Compound & Space group & System & Functional & Remark & Result & observed \\
\hline
rhombohedral Pd$_{2}$Sn$_{4}$Sb & R$\bar{3}$m & copper incorporated on the palladium sublattice, 1-in-8 replacement & HISS & - & near-Fermi-level density of states (DOS, window half-width ≈ 0.4 eV) 0.345 states/eV per atom & - \\
(11$\bar{2}$0) trigonal ordered In$_{0.5}$Al$_{1.5}$NP surface & P3m1 & 5.3 Å thick film & PBEsol & - & surface energy 0.56 J/m² & - \\
Zr4Zn2In5 & P2/m & neutral Zn interstitial, 33-atom cell & PBEsol & - & near-Fermi-level density of states (DOS, window half-width ≈ 0.4 eV) 0.406 states/eV per atom & - \\
Nb4Mo & - & (110) film, about 10 Å thick ({310} on the underlying cubic axes), with Ta for the outermost Nb & HSEsol & - & theoretical electronic band gap 0.00 eV & - \\
YAl & - & (001) film, about 11 Å thick & r²SCAN & - & near-Fermi-level density of states (DOS, window half-width ≈ 0.2 eV) 0.758 states/eV per atom & - \\
Cu3AuAg2In4Sn2 & Fmm2 & - & PET-OMAD-S (machine-learned potential) & - & E$_{f}$ -0.01 eV/atom & - \\
cubic Cs$_{2}$MoBr$_{6}$ & Fm$\bar{3}$m & sulfur incorporated on the bromine sublattice, 1-in-24 replacement & r²SCAN & - & near-Fermi-level density of states (DOS, window half-width ≈ 0.4 eV) 0.249 states/eV per atom; DOS spin polarization near E$_{F}$ 99.08 %; total spin moment m$_{s}$ of the cell 7 μB; largest local spin magnetic moment μ$_{spin}$ 1.635 μB & - \\
(110) tetragonal ordered LiBr$_{0.5}$I$_{0.5}$ surface & I$\bar{4}$2d & 8.6 Å thick film & HSE06 & - & theoretical electronic band gap 5.60 eV & - \\
Zn8S3Se4Te & Pm & - & M08-SO & - & theoretical largest gap near E$_{F}$ 3.577 eV; theoretical ε(lowest unoccupied) − ε(highest occupied) 3.577 eV & - \\
Ga3P2As & P63mc & neutral As vacancy, 36-atom cell, from the pure elements & r²SCAN & doubtful & ΔE$_{f}$ 3.54 eV & - \\
Cu3Au-type Ni$_{3}$In & - & - & r²SCAN & - & near-Fermi-level density of states (DOS, window half-width ≈ 0.4 eV) 0.743 states/eV per atom; DOS spin polarization near E$_{F}$ -52.41 %; largest local spin magnetic moment μ$_{spin}$ 0.340 μB & - \\
monoclinic Ac$_{2}$MnNiO$_{6}$ & C2/m & - & vdW-DF2 & - & theoretical largest gap near E$_{F}$ 0.566 eV; theoretical ε(lowest unoccupied) − ε(highest occupied) 0.566 eV & - \\
tetragonal ordered Zr$_{0.5}$Ti$_{0.5}$N & P4mm & - & rMS-RPBEl & - & near-Fermi-level density of states (DOS, window half-width ≈ 0.4 eV) 0.389 states/eV per atom & - \\
rhombohedral Sr$_{2}$Rh$_{3}$Sn & R$\bar{3}$m & calcium incorporated on the strontium sublattice, 1-in-8 replacement & PBEsol & - & energy of substitution -0.29 eV & - \\
hexagonal HfPtAl & P$\bar{6}$2m & - & LDA & - & near-Fermi-level density of states (DOS, window half-width ≈ 0.2 eV) 0.406 states/eV per atom & - \\
Pd4Si & Fdd2 & - & MACE-MPA-0 (machine-learned potential) & - & bulk modulus K 127 GPa & Pd4Si (amorphous): bulk modulus = 182 GPa (298 K, metallic glass, derived from measured elastic constants) \\
monoclinic ordered CaPtSi$_{0.5}$Ge$_{0.5}$ & P2$_{1}$ & - & BEEF-vdW & - & theoretical electronic band gap 0.00 eV & - \\
rhombohedral ordered CdS$_{0.875}$Se$_{0.125}$ & R3m & - & HSE06 & - & theoretical largest gap near E$_{F}$ 1.686 eV; theoretical ε(lowest unoccupied) − ε(highest occupied) 1.686 eV & - \\
tetragonal Sr$_{2}$CaPt$_{4}$Ga$_{3}$ & P$\bar{4}$m2 & neutral vacancy on the platinum sublattice (site 1 of 3), 30 atoms/cell & r2SCAN+SOC & - & near-Fermi-level density of states (DOS, window half-width ≈ 0.4 eV) 0.456 states/eV per atom & - \\
IrAu8 & I4/mmm & (110) surface, 6.1 Å film & r²SCAN & - & E$_{vac}$ − E$_{F}$ 5.09 eV & - \\
monoclinic Ca$_{5}$Ga$_{2}$N$_{4}$ & P2$_{1}$/c & magnesium incorporated on the calcium sublattice (site 3 of 3), 1-in-20 replacement & r²SCAN & - & theoretical ε(lowest unoccupied) − ε(highest occupied) 0.000 eV & - \\
VPO5 & P4/nmm & sheet, 2 layers & LDA & - & electron effective mass 1.71 m0 & - \\
(10$\bar{1}$1) rhombohedral BaCaBiBr surface & R$\bar{3}$m & 13.5 Å thick film & HSE06 & - & EA 1.84 eV & - \\
BaMg2AgZn & I4mm & (100) surface, 4.6 Å film & PBEsol & - & surface energy 0.71 J/m² & - \\
(110) tetragonal NbRh$_{2}$Al$_{3}$ surface & P4/mmm & 8.3 Å thick film & rev-vdW-DF2 & - & E$_{vac}$ − E$_{F}$ 4.72 eV & - \\
Hf2CrN3 & I4/mmm & - & r²SCAN & - & E$_{f}$ -1.53 eV/atom & - \\
tetragonal Hg$_{7}$STe$_{6}$ & I$\bar{4}$m2 & neutral mercury antisite on the tellurium site (site 3 of 3), 28 atoms/cell & r2SCAN+rVV10 & doubtful: the moment doesn't fit the electron count, so bands are partly filled on this k-mesh & theoretical ε(lowest unoccupied) − ε(highest occupied) 0.000 eV & - \\
fluorite-type NiSi$_{2}$ & - & rhenium incorporated on the silicon sublattice, 1-in-32 replacement & r²SCAN & - & near-Fermi-level density of states (DOS, window half-width ≈ 0.4 eV) 0.303 states/eV per atom & - \\
rhombohedral Cd$_{7}$STe$_{6}$ & R3m & neutral vacancy on the tellurium sublattice (site 3 of 6), 42-atom supercell, referenced to the pure elements & TM & doubtful: it includes the strain energy of another functional's geometry & ΔE$_{f}$ 2.55 eV & - \\
tetragonal Nb$_{14}$VSn & P4/mmm & tantalum incorporated on the niobium sublattice (site 3 of 5), 1-in-28 replacement & optB86b-vdW & - & near-Fermi-level density of states (DOS, window half-width ≈ 0.4 eV) 1.179 states/eV per atom & - \\
tetragonal ScZrRuCo & P4mm & - & MACE-MPA-0 (machine-learned potential) & without LO-TO splitting & highest-frequency Γ mode without LO–TO splitting 264 cm⁻¹ & - \\
tetragonal Tl$_{2}$MnBr$_{4}$Cl$_{2}$ & I4/mmm & - & GW (G₀W₀@r2SCAN) & - & theoretical electronic band gap 1.92 eV & - \\